Calculated properties

rev-vdW-DF2 run on hydroxylated α-cristobalite SiO2(101) (single silanols, 4.9 OH/nm²), band of the symmetric C-H stretch of CH3 bonded to Si (2 modes per cell) at the reacting site after the step O-H* + SiMe3(NEt2) → O-SiMe2(NEt2)* + CH4, 1.6 nm² per periodic cell (remark: such values missed their lab check in r2SCAN+rVV10; the product may have lower forms) finished: intensity-weighted band centre (harmonic) = 2939 cm⁻¹